When ordered Cs₀.₂K₀.₂Rb₀.₆F [Cm] is calculated with hybrid DFT (HSE06) (remark: doubtful: it includes the strain energy of another functional's geometry), the energy of mixing from CsRb4F5 and CsK4F5 in the C2/m structure is 2.388 meV/atom.